Computed values

one-shot HSE06 on r2SCAN+rVV10 orbitals and geometries gives a freestanding (011)-oriented Hf0.5Zr0.5O2 thin film 8 cation layers thick, cut from the ferroelectric orthorhombic Pca2_1 phase (c as the polar axis, Hf and Zr alternating plane by plane, each face of the 37 Å² slab cell carrying 1 × (NH instead of O)) (remark: not checked against measurements; it may have no barrier to the lower form; sensitive to the arrangement of H; only metastable; the k-mesh can miss a band edge) an ionization energy at the positive polar face of 5.74 eV, an ionisation energy I of the surface with negative bound charge of 6.87 eV, an electron affinity of the positive polar surface of 1.47 eV, an electron affinity E_vac − EC on the side with negative bound polarization charge of 2.60 eV and a calculated Eg (counting any surface states) of 4.27 eV.